Simulation summary

With GGA-PBEsol, we obtain for NbTi$_{2}$C$_{2}$N (space group P6$_{3}$/mmc) a volume of 10 Å³/atom.
With r²SCAN, we obtain for MnCd2In4Pb2 (space group Cmmm) a largest atomic moment of 3.96 μB, a magnetisation of 0.00 T, a size of the spin polarisation at Fermi level of 0.00 % and a lead of parallel spins over the best other order of -4 meV per magnetic atom.